Calculated properties

tetragonal (P42/nmc) Hf0.5Zr0.5O2 with La on 6.25% of the cation sites and H on 3.12% of the anion sites, stress-free, one quasi-random Hf15Zr15La2O62H2 cell
functional: DFT-HSE06
remark: not checked against measurements; the tetragonal cell is distorted, and is tetragonal only on average
shortest lattice parameter of the pseudocubic cell: 5.107 Å
median of the three pseudocubic lattice parameters: 5.120 Å
maximum pseudocubic lattice parameter: 5.224 Å

polar o-phase (Pca21) ZrO2 (100) film with 6 layers of metal ions and vacuum on both sides, Ps ∥ c, 1×2 supercell, clean faces, 1 Sn-for-Zr substitution(s) per 51 Å², located in the surface cation layer
functional: r²SCAN+rVV10
remark: not checked against measurements; the doped film is only metastable; the k-mesh can miss a band edge
vacuum level on the side nearer the dopants minus the valence band edge energy: 7.48 eV
ionization energy (IE) on the side opposite the dopants: 7.58 eV
electron affinity χ on the dopant side: 4.07 eV
E_EA at the face opposite the dopant side: 4.17 eV
computed bandgap energy (counting any surface states): 3.4 eV